AuLiH2 [R-3m], +3% [0001] uniaxial strain / WC / energy relative to the unstrained structure 2.392 meV/atom / stress along the uniaxial loading direction (positive for tension) 2.643 GPa
Fe2Pt5Ni [I4/mmm], biaxially strained by -1.2% in the (001) plane / DFT (r2SCAN) / length of lattice vector a 5.414 Å / c 7.662 Å / ρ_calc 16.94 g cm⁻³ / mean NN distance 2.707 Å / shortest bond length from Ni to its first coordination sphere 2.707 Å / longest Ni bond length in the first coordination shell 2.708 Å
Al2TaW [Cmmm] / DFT (r2SCAN) / D(E) averaged from about 0.2 eV below to about 0.2 eV above E_F 0.557 states/eV per atom / mean magnitude of the group velocity on the Fermi surface 5.956 10⁵ m/s / orientationally averaged unscreened plasma frequency 6.596 eV / mean ρ_0 × λ over crystal directions 8.226 10⁻¹⁶ Ω m²
YAlPAs [R3m] / MS1 / directionally averaged hole effective mass (harmonic mean) 0.389 m0